crystal, theory, remark, activation barrier from the adsorbed reactant [eV]
reaction cyclo[CCCHCHCHCH]* → CCHCHCHCHC* on Si-terminated C54-TiSi2(111), rev-vdW-DF2, this method missed its lab check; the surface itself rearranges; a much lower path may exist, 2.06